We ran r²SCAN with HSE06 band edges on a F dopant on an O site (F(O)) in triclinic Sr₄Hf₃SnO₁₂ (P-1) (2i, frac. coords. 0.29 0.78 0.03, growth conditions minimizing the defect's E_form) (remark: further charges may be stable) and found that its charge-state +1 formation energy (E_F at the VB maximum) is -2.54 eV.